When trigonal VWFe4 (P-3m1, trigonal) is calculated with r2SCAN+SOC, the anisotropy constant K is 1.21 MJ/m³, the MAE is 0.12 meV per magnetic atom, the anisotropy field is 2.7 T, the κ (magnetic hardness) is 1.11 and the theoretical limit of the magnetic energy product (BH)_max is 245 kJ/m³.

When monoclinic Ni2Rh2Zn (C2/m, monoclinic) is calculated with r2SCAN+SOC, the Ni orbital magnetic moment (spin quantization axis along [401]) is 0.046 μ_B, the Rh orbital magnetic moment (spin quantization axis along [401]) is 0.025 μ_B and the orbital moment μL of Rh for b-axis magnetisation is 0.041 μ_B.

We ran DFT-r2SCAN on Al0.7Ca0.3O1.35 on a SiGe3 substrate (remark: a learned potential made the glass; this method failed its lab check) and found that its density of the dielectric is 2.845 g/cm^3 and its high-frequency dielectric constant of the insulator is 2.716.

We ran r2SCAN+rVV10 on monoclinic RbPdPuTe3 (P21/m, monoclinic) and found that its ηQ(Rb) is 0.38.

We ran r2SCAN+rVV10 on orthorhombic AuSn3Sb2 (Immm, orthorhombic) and found that its main component Vzz of the EFG tensor at Au is -13.4 ×10²¹ V/m², its ηQ(Au) is 0.41, its Au NQCC (absolute value) is 178 MHz and its position of the highest-frequency peak in the gold NQR spectrum is 91.3 MHz.

When HgAuO2 (P-1) is calculated with DFT-r2SCAN, the main component Vzz of the EFG tensor at Hg is -34.8 ×10²¹ V/m², the ηQ(Hg) is 0.10, the Hg NQCC (absolute value) is 326 MHz and the position of the highest-frequency peak in the mercury NQR spectrum is 163 MHz.

When the AgInTe2(001)/InSb(100) heterojunction, coincidence cell 2 is calculated with r2SCAN+rVV10 (remark: not checked against measurements), the valence band discontinuity ΔEv (positive if higher in the film) is -0.04 eV.

When rhombohedral Au4SnP10 (R3m, rhombohedral) is calculated with DFT-r2SCAN, the Au c-axis RMS displacement at 298 K is 0.101 Å, the root-mean-square displacement of gold perpendicular to the c axis at 298 K is 0.193 Å, the Sn c-axis RMS displacement at 298 K is 0.211 Å, the root-mean-square displacement of tin perpendicular to the c axis at 298 K is 0.096 Å, the P c-axis RMS displacement at 298 K is 0.081 Å and the root-mean-square displacement of phosphorus perpendicular to the c axis at 298 K is 0.088 Å.

We ran DFT-r2SCAN on triclinic Na2Tc3O7 (P-1, triclinic) and found that its T_ord (mean field) is 800 K, its Curie–Weiss temperature is -705 K, its energy span of the magnon dispersion is 282 meV and its maximum magnon velocity v_max is 59 km/s.

We ran HSE06+SOC on tetragonal Cu2MgSnSe4 (P-42m, tetragonal) and found that its 300 K thermoelectric power (TEP) without doping is -388 uV/K, its 600 K thermoelectric power (TEP) without doping is -205 uV/K and its 900 K thermoelectric power (TEP) without doping is -144 uV/K.

We ran r2SCAN+rVV10 with HSE06 band edges on Si-site Mn in tetragonal SiSe2 (I4/mcm, tetragonal) (at the defect's most favorable μ limit) (remark: further charges may be stable) and found that its energy of defect formation with the Fermi level at the gap centre is 1.22 eV.

When C13H5Cl4N2S (P-1) is calculated with r2SCAN+rVV10, the ΔEf is 0.0 eV/atom.